{"formula": "cubic TiRuCoGe (titanium ruthenium cobalt germanide)", "sg": "F-43m, No. 216", "xc": "DFT-HSE06", "N(E) within ~0.2 eV of EF [states/eV per atom]": 0.247, "electron spin polarization in an energy window around EF [%]": 99.86, "largest atomic spin magnetic moment [μB]": 1.474}
{"formula": "Ru2CuAl3", "sg": "Pmma", "case": "(001) surface, 12.6 Å film", "xc": "HSE12s", "N(E) within ~0.2 eV of EF [states/eV per atom]": 0.332}
{"formula": "tetragonal SrAu2Al2 intermetallic", "sg": "I4/mmm, No. 139", "case": "(1 0 0)-oriented surface, 8.6 Å film", "xc": "DFT-r2SCAN", "N(E) within ~0.2 eV of EF [states/eV per atom]": 0.590}
{"formula": "tetragonal Cu5Zn2Al intermetallic", "sg": "I4/mmm, No. 139", "case": "(1 0 0)-oriented surface, 5.6 Å film", "xc": "DFT-r2SCAN", "remark": "doubtful", "N(E) within ~0.2 eV of EF [states/eV per atom]": 0.283}
{"formula": "MnFe2Ni3", "sg": "Amm2", "case": "(010) surface, 5.2 Å film", "xc": "DFT-PBEsol", "N(E) within ~0.2 eV of EF [states/eV per atom]": 1.181, "largest atomic spin magnetic moment [μB]": 3.723}
{"formula": "Au3Ag3In2", "sg": "P3m1", "case": "(11-20) surface, 7.4 Å film", "xc": "DFT-HSE06", "N(E) within ~0.2 eV of EF [states/eV per atom]": 0.251}
{"formula": "cubic NbRuNiAl intermetallic", "sg": "F-43m, No. 216", "case": "(1 1 0)-oriented surface, 4.3 Å film", "xc": "DFT-PBEsol", "N(E) within ~0.2 eV of EF [states/eV per atom]": 1.070}
{"formula": "tetragonal Ni2GaSi (nickel gallium silicide)", "sg": "P4/mmm, No. 123", "xc": "MS-PBEl", "N(E) within ~0.2 eV of EF [states/eV per atom]": 0.239, "average vF [10⁵ m/s]": 7.996}
{"formula": "cubic MnCu2Ga intermetallic", "sg": "Fm-3m, No. 225", "case": "(1 1 0)-oriented surface, 8.3 Å film", "xc": "DFT-PBEsol", "N(E) within ~0.2 eV of EF [states/eV per atom]": 0.456, "largest atomic spin magnetic moment [μB]": 3.803}
{"formula": "trigonal Ni2Al2Se5 (nickel aluminum selenide)", "sg": "P-3m1, No. 164", "case": "two-dimensional crystal, 2 layers", "xc": "DFT-r2SCAN", "remark": "not the ground state; doubtful", "N(E) within ~0.2 eV of EF [states/eV per atom]": 0.384}
{"formula": "YB6", "sg": "Pm-3m", "xc": "DFT-HSE06", "N(E) within ~0.2 eV of EF [states/eV per atom]": 0.107}
{"formula": "Hf5Fe4Pd", "sg": "P4/mmm", "case": "(101) surface, 6.0 Å film", "xc": "DFT-HSE06", "N(E) within ~0.2 eV of EF [states/eV per atom]": 0.393}
{"formula": "tetragonal ordered Zr0.2Ti0.8Fe", "sg": "P4/mmm, No. 123", "xc": "DFT-r2SCAN", "N(E) within ~0.2 eV of EF [states/eV per atom]": 0.247}
{"formula": "orthorhombic WCrB (tungsten chromium boride)", "sg": "Pnma, No. 62", "case": "(1 0 0)-oriented surface, 8.8 Å film", "xc": "DFT-HSE06", "N(E) within ~0.2 eV of EF [states/eV per atom]": 0.442}
{"formula": "trigonal Ta2W3Mo4 intermetallic", "sg": "P-3m1, No. 164", "xc": "DFT-PBEsol", "remark": "doubtful", "N(E) within ~0.2 eV of EF [states/eV per atom]": 0.372}
{"formula": "Ti3Ru4Al", "case": "(100) film, about 9 Å thick ({110} on the underlying cubic axes), with Ir for the outermost Al", "xc": "DFT-r2SCAN", "N(E) within ~0.2 eV of EF [states/eV per atom]": 0.811}
{"formula": "hexagonal PtPd3 intermetallic", "sg": "P-6m2, No. 187", "case": "(11-20)-oriented surface, 6.8 Å film", "xc": "TASK", "N(E) within ~0.2 eV of EF [states/eV per atom]": 1.720}
{"formula": "Ta5Mo3", "sg": "P4/mmm", "case": "(110) surface, 11.4 Å film", "xc": "DFT-PBEsol", "N(E) within ~0.2 eV of EF [states/eV per atom]": 0.815}
{"formula": "Ti4In", "sg": "Immm", "case": "(010) surface, 7.8 Å film", "xc": "DFT-PBEsol", "N(E) within ~0.2 eV of EF [states/eV per atom]": 1.814}
{"formula": "Hf2S3 (hafnium sulfide)", "case": "(010)-oriented film, about 11 Å thick", "xc": "DFT (LDA)", "N(E) within ~0.2 eV of EF [states/eV per atom]": 0.423}
{"formula": "Ni2Zn2Ge", "sg": "P-3m1", "case": "(10-10) surface, 6.8 Å film", "xc": "r²SCAN+rVV10", "N(E) within ~0.2 eV of EF [states/eV per atom]": 0.520}
{"formula": "YbRu2Ge2", "sg": "I4/mmm", "case": "(100) surface, 10.5 Å film", "xc": "DFT-PBEsol", "remark": "doubtful: the average over energy may be far from the value at the Fermi level itself, and can even change the other way", "N(E) within ~0.2 eV of EF [states/eV per atom]": 2.153}
{"formula": "YScGa intermetallic", "case": "(100)-oriented film, about 8 Å thick (on the ordered crystal's own axes), with Cd for the outermost Ga", "xc": "DFT (LDA)", "N(E) within ~0.2 eV of EF [states/eV per atom]": 1.489}
{"formula": "monoclinic Sc2Cr2CSi2(0 1 0)", "sg": "C2/m, No. 12", "case": "8.6 Å film", "xc": "HISS", "N(E) within ~0.2 eV of EF [states/eV per atom]": 0.260}